Calculated properties

| Compound | Symmetry | System | Method | Remark | Integrated spin magnetization in the atom's Voronoi volume [electrons] |
|---|---|---|---|---|---|
| monoclinic HfO2 | P21/c | La on Hf's site next to Sc on Hf's site, charge -1, spin 1/2, about C1 symmetry, nucleus: Sc with 7 O at 2.03 to 2.63 Å, part of the defect, 2.04 Å from the atom with the most spin | r2SCAN on HSE06 geometries | this charge is never the stable one | -0.011 |
| 4H-SiC | P6₃mc, no. 186 | S replacing C complexed with O replacing C (S_C–O_C), 4H polytype, charge +1, spin 1/2, on the hexagonal site of C and the hexagonal site of C, about C1 symmetry, nucleus: Si with 1 O at 1.77 Å and 3 C at 1.84 to 1.88 Å, 3.22 Å from the atom with the most spin | DD-PBE0 on HSE06 geometries | probably depends on the cell's size; sensitive to the k-mesh | 0.012 |